Calculated properties

[HSE12+SOC] Ba2Sr2Bi2O (I4/mmm) (remark: doubtful: the cell and its end members may not have kept one structure): energy of mixing from Ba4Bi2O and Sr4Bi2O in the I4/mmm structure = 84.78 meV/atom
[PBEsol] Ba3SrBi2O (Immm) (remark: doubtful: the cell and its end members may not have kept one structure): energy of mixing from Ba4Bi2O and Sr4Bi2O in the I4/mmm structure = -15.33 meV/atom